Calculations on K2NaAlF6 (Fm-3m) (+1.5% biaxial strain parallel to (111)) with PBE+D3 (remark: doubtful) yield a hole effective mass (harmonic mean over directions) of 4.090 m_0.